First-principles data

compound	space group	theory	result
Tl2BeSiTe4	I-42m	r2SCAN+rVV10	electron density of states mass 0.44 m_e; effective density of conduction states at 300 K 7.3e+18 per cm³; distance to the next conduction band 1.22 eV; hole mass 0.57 m_e; hole density of states mass 1.1 m_e; effective density of valence states at 300 K 2.8e+19 per cm³
Ti4VBi2	#140	r²SCAN	nearest neighbours (Ti–V) 2.57 Å; nearest neighbours (Ti–Bi) 2.91 Å
La3PdAl3Ge2	#189	r²SCAN	field gradient Vzz (Ge) -14.5 ×10²¹ V/m²; field gradient's asymmetry (Ge) 0.00; quadrupole coupling size (Ge) 68.6 MHz; highest NQR line (Ge) 11.4 MHz
Yb2Ru3RhSi4	#115	r²SCAN	magnetisation 0.046 T; spin polarisation at Fermi level -57 %
Fr2RbAmCl6	#225	r2SCAN+rVV10	electrons per atom (filled shells, Rb 4p) 6.0; band centre from the valence band top (filled shells, Rb 4p) -9.69 eV; electrons per atom (filled shells, Am 6d) 1.9; electrons per atom (filled shells, Am 5f) 6.3; band centre from the valence band top (filled shells, Am 5f) -0.63 eV; electrons per atom (filled shells, Cl 3p) 5.6
Rb2UPuO6	#225	r²SCAN	mean electron mass 11.00 m_e
L10 Ni2FeGa	I4/mmm	r²SCAN	states at the Fermi level per eV per atom of its element (Ni 3d) 1.18; states at the Fermi level per eV per atom of its element (Fe 3d) 1.42; states at the Fermi level per eV per atom of its element (Ga 4s) 0.042; states at the Fermi level per eV per atom of its element (Ga 4p) 0.33
HfTiRh2	#63	r²SCAN	states at the Fermi level 0.76 per eV per atom
Ag3TaS4	#31	r²SCAN	energy of formation -0.57 eV/atom
BaMg2ZnGe	I4mm	r²SCAN	resistivity times mean free path along worst axis 27.2 ×10⁻¹⁶ Ω m²
BaYb(CN2)Cl2	#8	r²SCAN	nearest neighbours (C–N) 1.23 Å; nearest neighbours (Yb–N) 2.46 Å; nearest neighbours (Ba–N) 2.73 Å; nearest neighbours (Yb–Cl) 2.85 Å
Pb2CrUO6	#12	HSE	sizes of the largest moments within atomic spheres (Cr) 2.47 μB; sizes of the largest moments within atomic spheres (U) 0.84 μB